compound	case	method	remark	quadrupole coupling C_Q of ¹⁷O [MHz]	field-gradient asymmetry η
a-InGaZnO4 at a low density of 5.53 g/cm³	O atom (neighbours Ga at 1.88 Å (which has 4 O), Zn at 2.00 Å (4 O), In at 2.15 Å (6 O); 3.93 Å from the defect) at an O vacancy holding two H (charge 0; as two H on metals; the missing O was bonded to 1 Ga and 2 Zn; nearest metals Zn at 1.7 Å, Ga at 2.2 Å, Zn at 2.6 Å, Zn at 3.3 Å and Ga at 3.7 Å)	r²SCAN	such values missed their lab check; a learned potential made the glass; includes a lasting rearrangement of the glass; the sign means little, as η is near 1	3.26	0.87